Computed values

With r2SCAN, we obtain for melt-quenched amorphous Fe77B16Si7 (remark: a learned potential made the glass) a Young's modulus of 138.934 GPa.

With r2SCAN, we obtain for Y4ZrSi3 in P-31m a Young's modulus of 141 GPa.